[HSE06] Ti2Co2NiSi4(11-20) surface (space group #164), t_film = 5.7 Å: D(E) averaged from about 0.2 eV below to about 0.2 eV above E_F = 0.331 states/eV per atom
[HSE06] RbTe (space group #189), P_Te (site 2 of 2), 1-in-18 replacement (remark: doubtful: the cells may differ in a second way, such as a distortion that only some of them made, so their differences needn't come from the stated change): total magnetic moment per cell = 1 Bohr magnetons, largest atomic spin magnetic moment = 0.286 Bohr magnetons
[HSE06] NbPd2(010) surface (space group #71), t_film = 7.8 Å: calculated band gap E_g = 0.00 eV
[PBEsol] ScTiIrNi (space group #216): D(E) averaged from about 0.2 eV below to about 0.2 eV above E_F = 0.868 states/eV per atom, mean carrier speed at the Fermi energy = 3.406 10⁵ m/s, shear modulus (VRH average) = 44.19 GPa, Hill Young's modulus E_H = 122.3 GPa, elastic constant C11 = 209.6 GPa, elastic constant C12 = 159.5 GPa
[HSE06] SnTiO3(010) surface (space group #11), t_film = 7.5 Å: calculated direct gap E_g,dir = 3.824 eV
[BLYP] Cu4Al3(11-20) surface (space group #160), t_film = 5.4 Å (remark: doubtful: it includes the strain energy of another functional's geometry): surface formation energy = 0.78 J/m^2
[PBEsol] Ta2NbB6 (space group #162), v_Ta⁰, 27-atom cell, μ_i = μ_i(pure element): energy of formation = 1.37 eV
[PBEsol+D3(BJ)] Cs2Rb2Cd4Sb3As (space group #107) (remark: doubtful: it includes the strain energy of another functional's geometry): mixing enthalpy with respect to P4mm CsRbCd2Sb2 and P4mm CsRbCd2As2 = 8.084 meV/atom